MACE-MPA-0 (machine-learned potential) predicts that La₂AlFeO₆ (lanthanum aluminum iron oxide) (space group Fm3̄m, no. 225) ((1,1) superlattice) has an isotropic shear modulus μ (Hill approximation) of 97.93 GPa, a Young's modulus E in the Hill approximation of 244.8 GPa, a Poisson's ratio (Voigt–Reuss–Hill average) of 0.250, an isotropic aggregate VP of 6.712 km s⁻¹, an aggregate shear-wave velocity VS of 3.875 km s⁻¹ and an elastic-constant Debye temperature TD of 565.4 K.

TPSS gives KInSb (potassium indium antimonide) (space group C2/m, no. 12) (remark: doubtful: it includes the strain energy of another functional's geometry) an E_f of -0.35 eV/atom.

HSE12 predicts that Sr₂LiCuP₂ (strontium lithium copper phosphide) (space group Pmm2, no. 25) ((1,1) superlattice) has an atomic volume of 21.6 Å^3/atom.

SOGGA gives CsMnBr₃ (cesium manganese bromide) (space group P6₃/mmc, no. 194) (remark: not the ground state) an E_f of -1.31 eV/atom.

PET-OMat-S+D3(BJ) (machine-learned potential) gives a 2D sheet of SnHgSe₂ (tin mercury selenide) (2L, parallel orientation, Se eclipsing Se) a bilayer E_bind per unit area of 0.202 J m-2.

vdW-DF3-opt2 gives CaCu₂Ge₂LaSi₂ (space group Amm2, no. 38) ((1,1) superlattice) an electronic density of states near the Fermi level (within about 0.4 eV) of 0.327 states/eV per atom.

WC predicts that rock salt CNb has an electronic density of states near the Fermi level (within about 0.4 eV) of 0.370 states/eV per atom.

HSE06 predicts that PtAuAl (space group Cmme) (2 + 2 superlattice) has an E_f of -0.65 eV/atom.